Calculated properties

Formula  Space group  System  Theory  Remark  m_e* [m₀]  expt.
ZrPI  P3m1  -  LDA  -  0.64  -
Rb4MoSe3S  R3m  -  PBE  doubtful  0.99  -
Be2Zn4Te2SSe3  Cm  -  PBE  -  0.17  -
InTe (indium(II) telluride)  P-6m2  -  PBE+D3(BJ)  doubtful: the gap is so narrow that the bands may be inverted  0.05  InTe (tetragonal, I4/mcm): electron mass = 0.09 m_e
Li3AlGa2O6  C2/m  -  PBE  -  0.44  -
InGaAlN3  Cm  -  PBE  -  0.17  -
AuBr  P42/ncm  sheet, 4 layers  revTPSS  -  0.66  -
Ge3ZnO4  Pmm2  -  mBJ  -  0.68  -
BaSrHfSnO6  I-4  -  PBEsol  -  0.37  -
BaCa3Zr4O12  P-42m  -  r2SCAN  -  0.89  -
La2AgCuSe4  Pma2  -  r²SCAN+D4  -  0.40  -
BiSb3Sn4O14  R-3m  -  BLYP  doubtful  0.42  -
NaLi3C2O6  C2/m  -  r2SCAN  -  0.79  -
Zn2SnGeO6  R3  -  LDA  -  0.19  -
Mg7CdZn2S6Se4  P1  -  PBE  -  0.20  -
2H-WTe2  P63/mmc  sheet, 2 layers  PBE+SOC  doubtful  0.39  -
TlInAl2Br8  P-1  sheet, 1 layer  LDA  -  0.58  -
GaAl4As3Sb2  R3m  -  r2SCAN  -  0.10  -
KTaS3  R3m  -  MS2  -  0.47  -
FeOCl-type zirconium nitride bromide  -  -  GLLB-SC  doubtful  0.59  -
Li2TaNbO6  C2  -  r2SCAN  -  1.74  -
SnSeS  P1  2D slab, 1 layer  PBE+D3(BJ)  doubtful  0.35  -
Mg2ZnHgSeTe3  Pm  -  PBE+D3(BJ)  -  0.08  -
BiSbI6  R3  sheet, 2 layers  revPBE+D3  -  0.40  -
ordered MoS1.5Se0.5  -  2D slab  WC  -  0.44  -
SnPtS2Se2  Pm  2D slab, 3 layers  PBE  -  0.93  -
SrCaBr2Cl2  R3m  -  rev-vdW-DF2  -  0.33  -
Sc4InGa3N8  P2/m  -  r2SCAN  -  0.17  -
SnSiGe2O8  Immm  -  PBE+D3(BJ)  -  0.25  -
InGa2N3  Cmc21  -  PBEsol  -  0.11  -
ZrSn2GeO8  Pm  -  PBEsol  -  0.27  -
TiSiN2O  P21  -  PBE  doubtful  3.80  -